First-principles data

the gas-phase reaction BiMe2(OH) → BiMe2 + OH was studied in PBE0-D3(BJ), where its initial-state Bi-O bond length for the ligand that is lost equals 2.086 Å, its total Mayer-Wiberg bond order to the leaving ligand equals 0.75, its inverse compliance constant of the breaking bond equals 260 N/m, its net Bader charge on the leaving group in the reactant equals -0.61 e and its vertical electronic dissociation energy (unrelaxed fragments) equals 316 kJ/mol.